Calculations on a free-standing (001) film of 6 cation layers cut from polar orthorhombic (Pca21) ZrO2 (polar axis c, with 1 × (Cl⁻ added on the positive face and H⁺ added on the negative face) per 27 Å² cell) with r²SCAN+rVV10 (remark: not checked against measurements; rough, as the bare film leaves this phase) yield an adsorption energy ΔE_ads of HCl on the bare slab, normalized per pair of surface charges added (negative if stabilizing) of -1.452 eV.